Simulation summary

Pt27Cu5 intermetallic in #139 (face: (1 1 2)) was studied in r2SCAN, where its (112) surface energy (lowest-energy termination) equals 1.51 J/m².